Relaxed structures from a DFT study of an adatom of Mo on free-standing monolayer MoSi2N4

They can include metastable forms and reference structures, such as a clean host or a free molecule. Learned potentials proposed many of the starting structures, and made any amorphous part.

A slab (Mo37N144Si72, net moment 6 μB), relaxed in HSE06:
253
Lattice="17.2989 0 0 -8.6494 14.9813 0 0 0 23" pbc="T T F"
N 1.441 0.832 5.995
N 4.324 0.832 5.995
N 7.207 0.832 5.995
N 10.09 0.832 5.995
N 12.973 0.832 5.995
N 15.856 0.832 5.995
N -0.001 3.329 5.995
N 2.882 3.329 5.995
N 5.765 3.329 5.995
N 8.649 3.329 5.995
N 11.532 3.329 5.995
N 14.415 3.329 5.995
N -1.442 5.826 5.995
N 1.441 5.826 5.995
N 4.324 5.826 5.995
N 7.207 5.826 5.995
N 10.09 5.826 5.995
N 12.973 5.826 5.995
N -2.884 8.323 5.995
N -0.001 8.323 5.995
N 2.882 8.323 5.995
N 5.765 8.323 5.995
N 8.649 8.323 5.995
N 11.532 8.323 5.995
N -4.326 10.82 5.995
N -1.442 10.82 5.995
N 1.441 10.82 5.995
N 4.324 10.82 5.995
N 7.207 10.82 5.995
N 10.09 10.82 5.995
N -5.767 13.317 5.995
N -2.884 13.317 5.995
N -0.001 13.317 5.995
N 2.882 13.317 5.995
N 5.765 13.317 5.995
N 8.649 13.317 5.995
Si -0.001 1.665 6.492
Si 2.882 1.665 6.492
Si 5.765 1.665 6.492
Si 8.649 1.665 6.492
Si 11.532 1.665 6.492
Si 14.415 1.665 6.492
Si -1.442 4.162 6.492
Si 1.441 4.162 6.492
Si 4.324 4.162 6.492
Si 7.207 4.162 6.492
Si 10.09 4.162 6.492
Si 12.973 4.162 6.492
Si -2.884 6.658 6.492
Si -0.001 6.659 6.492
Si 2.882 6.658 6.492
Si 5.765 6.658 6.492
Si 8.649 6.658 6.492
Si 11.532 6.658 6.492
Si -4.326 9.155 6.492
Si -1.442 9.155 6.492
Si 1.441 9.155 6.492
Si 4.324 9.155 6.492
Si 7.207 9.155 6.492
Si 10.09 9.155 6.492
Si -5.767 11.652 6.492
Si -2.884 11.652 6.492
Si -0.001 11.652 6.492
Si 2.882 11.652 6.492
Si 5.765 11.652 6.492
Si 8.649 11.652 6.492
Si -7.209 14.149 6.492
Si -4.326 14.149 6.492
Si -1.442 14.149 6.492
Si 1.441 14.149 6.492
Si 4.324 14.149 6.492
Si 7.207 14.149 6.492
N -0.001 1.665 8.226
N 2.882 1.665 8.226
N 5.765 1.665 8.226
N 8.649 1.665 8.226
N 11.532 1.665 8.226
N 14.415 1.665 8.226
N -1.442 4.162 8.226
N 1.441 4.162 8.226
N 4.324 4.162 8.226
N 7.207 4.162 8.226
N 10.09 4.162 8.226
N 12.973 4.162 8.226
N -2.884 6.658 8.226
N -0.001 6.658 8.226
N 2.882 6.658 8.226
N 5.765 6.658 8.226
N 8.649 6.658 8.226
N 11.532 6.658 8.226
N -4.326 9.155 8.226
N -1.442 9.155 8.226
N 1.441 9.155 8.226
N 4.324 9.155 8.226
N 7.207 9.155 8.226
N 10.09 9.155 8.226
N -5.767 11.652 8.226
N -2.884 11.652 8.226
N -0.001 11.652 8.226
N 2.882 11.652 8.226
N 5.765 11.652 8.226
N 8.649 11.652 8.226
N -7.209 14.149 8.226
N -4.326 14.149 8.226
N -1.442 14.149 8.226
N 1.441 14.149 8.226
N 4.324 14.149 8.226
N 7.207 14.149 8.226
Mo -0.001 0 9.457
Mo 2.882 0 9.457
Mo 5.765 0 9.457
Mo 8.649 0 9.457
Mo 11.532 0 9.457
Mo 14.415 0 9.457
Mo -1.442 2.497 9.457
Mo 1.441 2.497 9.457
Mo 4.324 2.497 9.457
Mo 7.207 2.497 9.457
Mo 10.09 2.497 9.457
Mo 12.973 2.497 9.457
Mo -2.884 4.994 9.457
Mo -0.001 4.994 9.457
Mo 2.882 4.994 9.457
Mo 5.765 4.994 9.457
Mo 8.649 4.994 9.457
Mo 11.532 4.994 9.457
Mo -4.326 7.491 9.457
Mo -1.442 7.491 9.457
Mo 1.441 7.491 9.457
Mo 4.324 7.491 9.457
Mo 7.207 7.491 9.457
Mo 10.09 7.491 9.457
Mo -5.767 9.988 9.457
Mo -2.884 9.988 9.457
Mo -0.001 9.988 9.457
Mo 2.882 9.988 9.457
Mo 5.765 9.988 9.457
Mo 8.649 9.988 9.457
Mo -7.209 12.484 9.457
Mo -4.326 12.485 9.457
Mo -1.442 12.485 9.457
Mo 1.441 12.485 9.457
Mo 4.324 12.485 9.457
Mo 7.207 12.484 9.457
N -0.001 1.665 10.688
N 2.882 1.665 10.688
N 5.765 1.665 10.688
N 8.649 1.665 10.688
N 11.532 1.665 10.688
N 14.415 1.665 10.688
N -1.442 4.162 10.688
N 1.441 4.162 10.688
N 4.324 4.162 10.688
N 7.207 4.162 10.688
N 10.09 4.162 10.688
N 12.973 4.162 10.688
N -2.884 6.658 10.688
N -0.001 6.658 10.688
N 2.882 6.658 10.688
N 5.765 6.658 10.688
N 8.649 6.658 10.688
N 11.532 6.658 10.688
N -4.326 9.155 10.688
N -1.442 9.155 10.688
N 1.441 9.155 10.688
N 4.324 9.155 10.688
N 7.207 9.155 10.688
N 10.09 9.155 10.688
N -5.767 11.652 10.688
N -2.884 11.652 10.688
N -0.001 11.652 10.688
N 2.882 11.652 10.688
N 5.765 11.652 10.688
N 8.649 11.652 10.688
N -7.209 14.149 10.688
N -4.326 14.149 10.688
N -1.442 14.149 10.688
N 1.441 14.149 10.688
N 4.324 14.149 10.688
N 7.207 14.149 10.688
Si -0.001 1.665 12.422
Si 2.883 1.665 12.423
Si 5.766 1.665 12.423
Si 8.649 1.665 12.423
Si 11.532 1.665 12.423
Si 14.415 1.665 12.422
Si -1.443 4.162 12.422
Si 1.441 4.162 12.422
Si 4.324 4.162 12.423
Si 7.207 4.162 12.423
Si 10.09 4.162 12.423
Si 12.973 4.162 12.422
Si -2.884 6.659 12.422
Si -0.001 6.659 12.422
Si 2.882 6.659 12.423
Si 5.766 6.659 12.423
Si 8.649 6.658 12.423
Si 11.532 6.658 12.423
Si -4.326 9.155 12.423
Si -1.442 9.155 12.422
Si 1.441 9.155 12.422
Si 4.324 9.155 12.423
Si 7.207 9.155 12.423
Si 10.09 9.155 12.423
Si -5.767 11.652 12.423
Si -2.884 11.652 12.423
Si -0.001 11.652 12.422
Si 2.882 11.652 12.422
Si 5.765 11.652 12.423
Si 8.649 11.652 12.423
Si -7.209 14.149 12.422
Si -4.325 14.149 12.423
Si -1.442 14.149 12.423
Si 1.441 14.149 12.423
Si 4.324 14.149 12.422
Si 7.207 14.149 12.422
N 1.441 0.832 12.92
N 4.324 0.832 12.92
N 7.207 0.832 12.92
N 10.09 0.832 12.919
N 12.973 0.832 12.919
N 15.856 0.832 12.919
N -0.001 3.329 12.919
N 2.882 3.329 12.92
N 5.766 3.329 12.92
N 8.649 3.329 12.92
N 11.532 3.329 12.919
N 14.415 3.329 12.919
N -1.442 5.826 12.919
N 1.441 5.826 12.919
N 4.324 5.826 12.92
N 7.207 5.826 12.92
N 10.09 5.826 12.92
N 12.973 5.826 12.919
N -2.884 8.323 12.919
N -0.001 8.323 12.919
N 2.882 8.323 12.919
N 5.765 8.323 12.92
N 8.649 8.323 12.92
N 11.532 8.323 12.92
N -4.326 10.82 12.92
N -1.442 10.82 12.919
N 1.441 10.82 12.919
N 4.324 10.82 12.919
N 7.207 10.82 12.92
N 10.09 10.82 12.92
N -5.767 13.317 12.92
N -2.884 13.317 12.92
N -0.001 13.317 12.919
N 2.882 13.317 12.919
N 5.765 13.317 12.919
N 8.649 13.317 12.92
Mo 1.695 0.863 17.005

A slab (Mo37N144Si72, charge +2, net moment 4 μB), relaxed in HSE06:
253
Lattice="17.2989 0 0 -8.6494 14.9813 0 0 0 23" pbc="T T F"
N 1.442 0.833 6.881
N 4.325 0.833 6.884
N 7.208 0.833 6.886
N 10.091 0.833 6.886
N 12.974 0.833 6.884
N 15.857 0.833 6.881
N 0 3.33 6.882
N 2.884 3.329 6.884
N 5.767 3.329 6.886
N 8.649 3.329 6.886
N 11.532 3.329 6.886
N 14.415 3.329 6.884
N -1.442 5.826 6.884
N 1.442 5.826 6.884
N 4.325 5.826 6.885
N 7.208 5.826 6.886
N 10.091 5.826 6.886
N 12.974 5.826 6.885
N -2.883 8.323 6.884
N 0 8.323 6.883
N 2.883 8.323 6.884
N 5.766 8.323 6.884
N 8.649 8.322 6.884
N 11.532 8.323 6.884
N -4.324 10.819 6.882
N -1.441 10.82 6.884
N 1.441 10.82 6.884
N 4.324 10.819 6.882
N 7.208 10.819 6.881
N 10.091 10.819 6.881
N -5.766 13.317 6.881
N -2.883 13.317 6.884
N 0 13.317 6.885
N 2.883 13.317 6.885
N 5.765 13.317 6.881
N 8.649 13.317 6.88
Si 0 1.666 7.36
Si 2.884 1.665 7.364
Si 5.767 1.665 7.367
Si 8.649 1.665 7.367
Si 11.532 1.665 7.367
Si 14.415 1.665 7.364
Si -1.442 4.162 7.364
Si 1.442 4.162 7.364
Si 4.325 4.162 7.366
Si 7.208 4.161 7.367
Si 10.091 4.161 7.367
Si 12.974 4.162 7.366
Si -2.883 6.658 7.365
Si 0 6.659 7.365
Si 2.883 6.658 7.365
Si 5.767 6.658 7.366
Si 8.649 6.658 7.367
Si 11.532 6.658 7.366
Si -4.324 9.155 7.364
Si -1.441 9.155 7.365
Si 1.441 9.155 7.365
Si 4.324 9.155 7.364
Si 7.208 9.155 7.364
Si 10.091 9.155 7.364
Si -5.765 11.652 7.361
Si -2.883 11.652 7.364
Si 0 11.652 7.365
Si 2.883 11.652 7.364
Si 5.765 11.652 7.361
Si 8.649 11.652 7.359
Si -7.207 14.15 7.359
Si -4.324 14.15 7.364
Si -1.441 14.15 7.367
Si 1.441 14.15 7.366
Si 4.324 14.15 7.364
Si 7.207 14.149 7.359
N 0 1.665 9.104
N 2.884 1.663 9.108
N 5.766 1.665 9.11
N 8.649 1.665 9.11
N 11.533 1.665 9.11
N 14.415 1.663 9.108
N -1.442 4.161 9.107
N 1.442 4.161 9.107
N 4.325 4.161 9.109
N 7.208 4.161 9.11
N 10.091 4.161 9.11
N 12.973 4.161 9.109
N -2.884 6.658 9.108
N 0 6.658 9.107
N 2.884 6.658 9.108
N 5.767 6.658 9.109
N 8.649 6.659 9.11
N 11.531 6.658 9.109
N -4.326 9.155 9.107
N -1.442 9.156 9.108
N 1.442 9.156 9.108
N 4.326 9.155 9.107
N 7.209 9.155 9.108
N 10.089 9.156 9.108
N -5.766 11.652 9.104
N -2.883 11.653 9.107
N 0 11.653 9.108
N 2.883 11.653 9.107
N 5.766 11.652 9.104
N 8.649 11.651 9.103
N -7.207 14.15 9.103
N 7.207 14.15 9.103
N -4.326 14.15 9.108
N -1.442 14.15 9.109
N 1.442 14.15 9.109
N 4.326 14.15 9.108
Mo 0 0.001 10.327
Mo 2.883 0 10.335
Mo 5.766 0 10.337
Mo 8.649 0.001 10.337
Mo 11.533 0 10.337
Mo 14.416 0 10.336
Mo -1.442 2.497 10.334
Mo 1.442 2.497 10.334
Mo 4.325 2.497 10.337
Mo 7.208 2.497 10.338
Mo 10.091 2.497 10.338
Mo 12.974 2.497 10.337
Mo -2.884 4.993 10.336
Mo 0 4.993 10.335
Mo 2.883 4.993 10.335
Mo 5.767 4.994 10.337
Mo 8.649 4.994 10.338
Mo 11.532 4.994 10.337
Mo -4.325 7.491 10.336
Mo -1.442 7.491 10.335
Mo 1.442 7.491 10.335
Mo 4.325 7.491 10.335
Mo 7.208 7.491 10.337
Mo 10.091 7.491 10.337
Mo -5.767 9.987 10.334
Mo -2.884 9.988 10.335
Mo 0 9.988 10.335
Mo 2.883 9.988 10.335
Mo 5.767 9.987 10.334
Mo 8.649 9.988 10.335
Mo -7.207 12.484 10.327
Mo -4.325 12.485 10.334
Mo -1.442 12.485 10.336
Mo 1.442 12.485 10.336
Mo 4.325 12.485 10.334
Mo 7.207 12.484 10.327
N 0 1.661 11.56
N 2.88 1.663 11.566
N 5.765 1.664 11.566
N 8.649 1.665 11.566
N 11.534 1.664 11.566
N 14.419 1.663 11.566
N -1.441 4.16 11.563
N 1.441 4.16 11.563
N 4.324 4.161 11.565
N 7.208 4.162 11.566
N 10.091 4.162 11.566
N 12.975 4.161 11.565
N -2.883 6.658 11.563
N 0 6.658 11.562
N 2.883 6.658 11.563
N 5.766 6.659 11.565
N 8.649 6.66 11.566
N 11.532 6.659 11.565
N -4.326 9.156 11.563
N -1.442 9.156 11.562
N 1.442 9.156 11.562
N 4.326 9.156 11.563
N 7.208 9.159 11.566
N 10.091 9.159 11.566
N -5.769 11.654 11.56
N -2.884 11.653 11.563
N 0 11.652 11.563
N 2.884 11.653 11.563
N 5.769 11.654 11.561
N 8.65 11.668 11.563
N -7.221 14.141 11.562
N -4.328 14.147 11.566
N -1.442 14.149 11.565
N 1.442 14.149 11.565
N 4.328 14.147 11.566
N 7.221 14.141 11.563
Si 0 1.673 13.29
Si 2.89 1.672 13.301
Si 5.769 1.666 13.304
Si 8.649 1.665 13.305
Si 11.53 1.666 13.304
Si 14.409 1.672 13.301
Si -1.443 4.165 13.3
Si 1.442 4.165 13.3
Si 4.326 4.163 13.303
Si 7.208 4.161 13.305
Si 10.091 4.161 13.305
Si 12.973 4.163 13.303
Si -2.883 6.659 13.302
Si 0 6.659 13.301
Si 2.883 6.659 13.302
Si 5.766 6.656 13.303
Si 8.649 6.655 13.304
Si 11.533 6.656 13.303
Si 7.205 9.146 13.301
Si 10.094 9.146 13.301
Si -4.322 9.153 13.3
Si -1.441 9.155 13.301
Si 1.441 9.155 13.301
Si 4.322 9.153 13.3
Si -5.759 11.648 13.29
Si 5.759 11.648 13.291
Si 8.649 11.62 13.276
Si -2.88 11.651 13.3
Si 0 11.652 13.302
Si 2.88 11.651 13.3
Si -1.439 14.15 13.303
Si 1.439 14.15 13.303
Si -7.18 14.165 13.274
Si -4.315 14.151 13.301
Si 4.315 14.151 13.301
Si 7.18 14.165 13.275
N 1.44 0.831 13.798
N 4.324 0.832 13.795
N 7.208 0.832 13.793
N 10.091 0.832 13.793
N 12.975 0.832 13.795
N 15.859 0.831 13.798
N 0 3.328 13.791
N 2.882 3.33 13.793
N 5.766 3.329 13.793
N 8.649 3.329 13.793
N 11.533 3.329 13.793
N 14.416 3.33 13.793
N -1.441 5.826 13.79
N 1.441 5.826 13.79
N 4.324 5.827 13.792
N 7.207 5.827 13.793
N 10.091 5.827 13.793
N 12.975 5.827 13.792
N -2.883 8.323 13.79
N 0 8.323 13.789
N 2.883 8.323 13.79
N 5.765 8.323 13.793
N 8.649 8.324 13.795
N 11.534 8.323 13.793
N -4.326 10.82 13.791
N -1.442 10.819 13.79
N 1.442 10.819 13.79
N 4.326 10.82 13.791
N 7.208 10.822 13.798
N 10.091 10.822 13.798
N -5.769 13.316 13.798
N -2.883 13.316 13.793
N 0 13.316 13.792
N 2.883 13.316 13.793
N 5.769 13.316 13.798
N 8.65 13.317 13.862
Mo 8.657 13.343 16.12

A slab (Mo37N144Si72, charge -1, net moment 7 μB), relaxed in r2SCAN+rVV10:
253
Lattice="17.3378 0 0 -8.6689 15.015 0 0 0 23" pbc="T T F"
N 1.445 0.835 6.671
N 4.335 0.835 6.671
N 7.224 0.835 6.671
N 10.114 0.835 6.671
N 13.004 0.835 6.671
N 15.893 0.835 6.671
N 0 3.338 6.671
N 2.89 3.337 6.671
N 5.779 3.337 6.671
N 8.669 3.337 6.671
N 11.559 3.337 6.671
N 14.448 3.337 6.671
N -1.445 5.84 6.671
N 1.445 5.84 6.671
N 4.335 5.84 6.671
N 7.224 5.84 6.671
N 10.114 5.84 6.671
N 13.004 5.84 6.671
N -2.89 8.342 6.671
N 0 8.342 6.671
N 2.89 8.342 6.671
N 5.779 8.342 6.671
N 8.669 8.342 6.671
N 11.559 8.342 6.671
N -4.334 10.845 6.671
N -1.444 10.845 6.671
N 1.445 10.845 6.671
N 4.335 10.845 6.671
N 7.224 10.845 6.671
N 10.114 10.845 6.671
N -5.779 13.347 6.671
N -2.889 13.347 6.671
N 0 13.347 6.671
N 2.89 13.347 6.671
N 5.779 13.347 6.671
N 8.669 13.347 6.671
Si 0 1.669 7.174
Si 2.89 1.669 7.174
Si 5.78 1.669 7.175
Si 8.669 1.669 7.175
Si 11.559 1.669 7.175
Si 14.448 1.669 7.175
Si -1.445 4.171 7.175
Si 1.445 4.172 7.174
Si 4.335 4.172 7.175
Si 7.224 4.171 7.175
Si 10.114 4.171 7.175
Si 13.003 4.172 7.175
Si -2.889 6.674 7.175
Si 0 6.674 7.175
Si 2.89 6.674 7.175
Si 5.78 6.674 7.175
Si 8.669 6.674 7.175
Si 11.559 6.674 7.175
Si -4.334 9.176 7.175
Si -1.445 9.176 7.175
Si 1.445 9.176 7.175
Si 4.335 9.176 7.175
Si 7.224 9.176 7.175
Si 10.114 9.176 7.175
Si -5.779 11.679 7.175
Si -2.889 11.679 7.175
Si 0 11.679 7.175
Si 2.89 11.679 7.175
Si 5.779 11.679 7.175
Si 8.669 11.679 7.175
Si -7.224 14.181 7.174
Si -4.334 14.181 7.174
Si -1.444 14.181 7.175
Si 1.445 14.181 7.175
Si 4.335 14.181 7.175
Si 7.224 14.181 7.174
N -0.001 1.671 8.905
N 2.889 1.668 8.905
N 5.781 1.669 8.906
N 8.669 1.67 8.906
N 11.558 1.668 8.906
N 14.45 1.669 8.906
N -1.446 4.17 8.906
N 1.447 4.171 8.905
N 4.334 4.173 8.906
N 7.223 4.17 8.906
N 10.115 4.171 8.906
N 13.003 4.173 8.906
N -2.888 6.674 8.906
N 0 6.675 8.905
N 2.889 6.673 8.906
N 5.781 6.674 8.906
N 8.669 6.675 8.906
N 11.558 6.673 8.906
N -4.335 9.178 8.906
N -1.446 9.175 8.906
N 1.447 9.176 8.905
N 4.334 9.178 8.906
N 7.224 9.175 8.906
N 10.116 9.176 8.906
N -5.78 11.677 8.906
N -2.888 11.679 8.905
N 0 11.68 8.905
N 2.889 11.678 8.906
N 5.781 11.679 8.905
N 8.669 11.68 8.906
N -7.222 14.181 8.905
N -4.334 14.183 8.905
N -1.445 14.18 8.906
N 1.447 14.181 8.906
N 4.334 14.183 8.905
N 7.223 14.18 8.905
Mo 0 0 10.146
Mo 2.89 0 10.147
Mo 5.78 0.001 10.148
Mo 8.669 0.001 10.149
Mo 11.559 0.001 10.149
Mo 14.448 0.001 10.148
Mo -1.445 2.503 10.148
Mo 1.445 2.504 10.147
Mo 4.335 2.503 10.148
Mo 7.224 2.503 10.149
Mo 10.114 2.503 10.149
Mo 13.003 2.503 10.149
Mo -2.889 5.006 10.149
Mo 0 5.006 10.148
Mo 2.89 5.006 10.148
Mo 5.78 5.006 10.149
Mo 8.669 5.006 10.149
Mo 11.559 5.006 10.149
Mo -4.334 7.508 10.149
Mo -1.445 7.508 10.148
Mo 1.445 7.508 10.148
Mo 4.335 7.508 10.149
Mo 7.224 7.508 10.149
Mo 10.114 7.508 10.149
Mo -5.779 10.01 10.149
Mo -2.889 10.01 10.149
Mo 0 10.011 10.148
Mo 2.89 10.011 10.148
Mo 5.78 10.01 10.149
Mo 8.669 10.01 10.149
Mo -7.224 12.513 10.148
Mo -4.334 12.513 10.148
Mo -1.444 12.513 10.148
Mo 1.445 12.513 10.148
Mo 4.335 12.513 10.148
Mo 7.224 12.513 10.148
N 0.003 1.668 11.391
N 2.886 1.666 11.391
N 5.781 1.668 11.392
N 8.669 1.67 11.392
N 11.558 1.668 11.391
N 14.45 1.668 11.392
N -1.445 4.17 11.392
N 1.447 4.171 11.391
N 4.334 4.173 11.392
N 7.223 4.17 11.392
N 10.115 4.171 11.392
N 13.003 4.173 11.392
N -2.888 6.674 11.392
N 0 6.675 11.391
N 2.889 6.673 11.391
N 5.781 6.674 11.392
N 8.669 6.675 11.392
N 11.558 6.673 11.392
N -4.335 9.178 11.392
N -1.446 9.175 11.391
N 1.447 9.176 11.391
N 4.334 9.178 11.391
N 7.223 9.175 11.392
N 10.115 9.176 11.392
N -5.78 11.678 11.392
N -2.888 11.679 11.391
N 0 11.68 11.391
N 2.889 11.678 11.391
N 5.781 11.679 11.391
N 8.669 11.68 11.392
N -7.222 14.185 11.39
N -4.335 14.183 11.391
N -1.446 14.18 11.391
N 1.447 14.181 11.391
N 4.334 14.183 11.391
N 7.224 14.18 11.39
Si -0.009 1.674 13.116
Si 2.899 1.674 13.116
Si 5.782 1.67 13.123
Si 8.67 1.669 13.123
Si 11.558 1.669 13.123
Si 14.446 1.67 13.123
Si -1.447 4.173 13.123
Si 1.445 4.174 13.121
Si 4.337 4.173 13.123
Si 7.225 4.172 13.123
Si 10.114 4.172 13.123
Si 13.003 4.172 13.123
Si -2.89 6.674 13.123
Si 0 6.675 13.122
Si 2.89 6.675 13.122
Si 5.78 6.674 13.123
Si 8.669 6.674 13.123
Si 11.559 6.674 13.123
Si -4.334 9.176 13.123
Si -1.445 9.176 13.122
Si 1.445 9.177 13.122
Si 4.335 9.176 13.122
Si 7.224 9.176 13.123
Si 10.114 9.175 13.123
Si -5.778 11.676 13.123
Si -2.889 11.678 13.122
Si 0 11.679 13.122
Si 2.89 11.679 13.122
Si 5.779 11.678 13.122
Si 8.668 11.676 13.123
Si -7.224 14.171 13.115
Si -4.332 14.18 13.121
Si -1.444 14.181 13.122
Si 1.445 14.181 13.122
Si 4.334 14.181 13.122
Si 7.222 14.18 13.121
N 1.445 0.834 13.638
N 4.335 0.834 13.624
N 7.225 0.834 13.625
N 10.114 0.835 13.625
N 13.003 0.835 13.625
N 15.893 0.834 13.624
N 0 3.338 13.624
N 2.89 3.337 13.625
N 5.78 3.337 13.625
N 8.669 3.337 13.625
N 11.559 3.337 13.625
N 14.448 3.337 13.625
N -1.445 5.84 13.625
N 1.445 5.84 13.625
N 4.335 5.84 13.625
N 7.224 5.84 13.625
N 10.114 5.84 13.625
N 13.004 5.84 13.625
N -2.889 8.342 13.625
N 0 8.343 13.625
N 2.89 8.342 13.625
N 5.779 8.342 13.625
N 8.669 8.342 13.625
N 11.559 8.342 13.625
N -4.334 10.844 13.625
N -1.444 10.845 13.625
N 1.445 10.845 13.625
N 4.335 10.845 13.625
N 7.224 10.844 13.625
N 10.114 10.844 13.625
N -5.779 13.347 13.624
N -2.889 13.347 13.625
N 0 13.347 13.625
N 2.89 13.347 13.625
N 5.779 13.347 13.625
N 8.669 13.347 13.624
Mo 1.437 0.823 16.329
